r²SCAN+rVV10 predicts that a single Zn atom adsorbed on Mo(211) (remark: this method missed its lab check on barriers; the slab's magnetism may be an artefact) has a ΔE$_{hop}$, second easiest direction of 1.123 eV and an E$_{a}$ for exchange with a surface atom of 1.687 eV.